Calculated properties

* Ni6PdFe3 (P21/m, No. 11): DFT (r2SCAN) net moment 1.38 μB/atom
* MnCaF6 (C2/m, No. 12): vdW-DF-cx net moment 0.38 μB/atom
* Ga2Ce (P6/mmm, No. 191), (11-20) facet, thickness t = 4.2 Å: vdW-DF2 net moment 0.51 μB/atom
* V2MoO6 (P42/mnm), (001) surface, 16.5 Å film: PBEsol+U net moment 0.44 μB/atom
* Al5Ni2Co2Ru (P4mm, No. 99): DFT (PBEsol) net moment 0.03 μB/atom
* Rb2LiTiCl6 (P-3m1): SOGGA net moment 0.10 μB/atom
* Al3TiZr4 (Fmmm, No. 69): DFT (PBEsol) net moment 0.02 μB/atom
* Cu5Pt4Co (P-1, No. 2), (100) facet, thickness t = 8.5 Å: r2SCAN+rVV10 net moment 0.30 μB/atom
* Ni3Fe3Mn2 (P4mm, No. 99): DFT (r2SCAN) net moment 2.23 μB/atom
* Co (P6/mmm, No. 191), (10-11) facet, thickness t = 9.8 Å: hybrid DFT (HSE06) net moment 1.98 μB/atom
* Cu2PbSr3O6 (C2, No. 5): vdW-DF-cx net moment 0.00 μB/atom
* Ir4Co, (0001) film, about 11 Å thick ({111} on the underlying cubic axes), with Rh for the outermost Ir: DFT (PBEsol) net moment 0.36 μB/atom
* La2MgP2, film with its surfaces parallel to the (100) planes, thickness: approx. 12 Å, indexing: ordered cell, substitution: Sm for outermost La: DFT (PBEsol) net moment 0.80 μB/atom
* Ni2Co3Ir (P3m1, No. 156): HISS (remark: doubtful: the run may have ended in a false, metastable or unconverged electronic or spin state) net moment 1.37 μB/atom
* Ni8Pt (I4/mmm, No. 139), (100) facet, thickness t = 11.2 Å: hybrid DFT (HSE06) (remark: doubtful: the cells may be in different spin or electronic states, so their differences needn't come from the stated change) net moment 0.82 μB/atom
* NiRu (P3m1, No. 156), (11-20) facet, thickness t = 5.2 Å: hybrid DFT (HSE06) net moment 1.18 μB/atom
* ZrTi2CrN4 (R3m, No. 160), (11-20) facet, thickness t = 4.6 Å: BLYP net moment 0.07 μB/atom
* ErS (Fm-3m, No. 225): DFT (r2SCAN) (remark: not the ground state) net moment 1.22 μB/atom
* CsRbCdNiF6 (F-43m): mBJ (remark: not the ground state) net moment 0.20 μB/atom
* CoGeO3 (C2/c), (001) surface, 9.9 Å film: DFT (r2SCAN) net moment 0.60 μB/atom
* U3O8 (P-62m), (10-10) surface, 5.9 Å film: DFT (r2SCAN) net moment 0.18 μB/atom
* Ni4PdCo2Mn (Pmmm, No. 47): DFT (r2SCAN) net moment 1.31 μB/atom
* NbTaV2O8 (Immm, No. 71): DFT (PBEsol) net moment 0.31 μB/atom
* VCo (P63/mmc, No. 194), (10-10) facet, thickness t = 4.1 Å: DFT (r2SCAN) (remark: doubtful) net moment 0.91 μB/atom
* Zr2MnIn2Se6 (C2/m, No. 12): HLE16 net moment 0.45 μB/atom
* U3PdPt2In3 (P-6): hybrid DFT (HSE06) net moment 0.80 μB/atom
* AlFeMnNb (F-43m, No. 216), (110) facet, thickness t = 8.3 Å: DFT (PBEsol) net moment 0.48 μB/atom
* Ni2Pd (P-3m1, No. 164), (10-10) facet, thickness t = 4.5 Å: DFT (PBEsol) net moment 0.58 μB/atom
* Ni4Co3Mo (I4/mmm, No. 139): DFT (LDA) net moment 0.57 μB/atom
* FeMoBaP2 (I-4m2, No. 119), (100) facet, thickness t = 5.8 Å: DFT (r2SCAN) net moment 0.69 μB/atom
* Zn3AlMn4 (I4/mmm, No. 139): DFT (PBEsol) net moment 1.32 μB/atom
* AlNiPt2Co2 (P4mm, No. 99): DFT (LDA) net moment 0.53 μB/atom